Computed values

## otherwise adsorbate-free InP(001) in the 2×4 mixed-dimer structure, reaction AsH2C(CH3)3(g) + CH3* → AsHC(CH3)3* + CH4(g) (exchange with a surface group; the molecule's H atom bonds to the surface group's C atom, and the rest of the molecule stays on the surface) at a surface In atom, H bonded to a neighbouring P, A = 2.77 nm² per cell
r2SCAN+rVV10 results
Bader charge of the reacting In atom at the transition state: 0.59 e
Bader charge of the reacting C atom at the transition state: -0.37 e
Bader charge of the reacting As atom at the transition state: 0.28 e
Bader charge of the reacting H atom at the transition state: 0.12 e

## F-terminated bixbyite In2O3(111) (3.4 F nm⁻²), ligand transfer F* + SiHCl(CH3)2 → Cl* + SiHF(CH3)2, which hands Cl to a top In atom (originally bonded to 3 O and 3 F), A = 1.78 nm² per surface cell
r2SCAN+rVV10 results
Bader charge of the reacting In atom at the transition state: 2.01 e
Bader charge of the reacting F atom at the transition state: -0.86 e
Bader charge of the reacting Si atom at the transition state: 2.91 e
Bader charge of the reacting Cl atom at the transition state: -0.66 e

## amorphous InGaZnO4 with a surface OH concentration of 6.9 × 10¹⁴ cm⁻², etch step *In + *OH + HF(g) + NH3(g) → *In-F + H2O(g) + NH3(g) (HF turning OH into H2O, with NH3 as the proton's relay, with its F going to In), A = 1.16 nm² per surface cell
r2SCAN+rVV10 results
remark: one patch of a glass that a learned potential made; the saddle covers only a later part of the step; the surface is metastable, as it has a lower form
Bader charge of the reacting In atom at the transition state: 2.01 e
Bader charge of the reacting Zn atom at the transition state: 1.35 e
Bader charge of the reacting O atom at the transition state: -1.28 e
Bader charge of the reacting F atom at the transition state: -0.80 e
Bader charge of the reacting N atom at the transition state: -1.17 e